Calculated properties

We ran DD-RSH-CAM on an antimony atom occupying a silicon lattice site in alpha-quartz SiO2 in P3221 (remark: a charge may not be stable; this method missed its lab check on levels) and found that its zero phonon line (hole capture at charge 0) is 5.85 eV, its relaxation energy (hole capture at charge 0) is 2.32 eV, its mean phonon energy (hole capture at charge 0) is 70 meV, its lower bound on the Huang Rhys factor (hole capture at charge 0) is 32.9, its classical barrier to nonradiative capture (hole capture at charge 0) is 1.34 eV and its emission peak if radiative (hole capture at charge 0) is 3.53 eV.
When platinum at a substitutional site in Si is calculated with HSE06 hybrid DFT (remark: not converged with the cell's size), the zero phonon line (electron capture at charge +1) is 0.80 eV.